When the nickel rhodium germanide NiRhGe2 (space group Pmc21) is calculated with r2SCAN, the mass density is 8.96 g cm⁻³, the decomposition energy (negative if stable) is 0 meV per atom, the crystal binding energy relative to isolated atoms is 4.88 eV atom⁻¹ and the density of states at the Fermi energy is 0.36 per eV per atom.